DFT results

At the r2SCAN meta-GGA level, a (111) thin film of tantalum dihydride (t ≈ 10 Å, outermost H atoms replaced with Cl) shows a WF of 3.62 eV. At the PBEsol+D3(BJ) level, a (110)-oriented surface of CdMgSSe [P4/mmm] (16.3 Å slab) shows a WF of 5.02 eV. At the DFT (PBEsol) level, the (001) surface of V2W5 [C2/m] (20.6 Å film) shows a WF of 4.01 eV. According to DFT (PBEsol), a (110)-oriented surface of Mg-Hf-Au compound Mg3HfAu4 [P4/mmm] (4.6 Å slab) has a WF of 3.95 eV.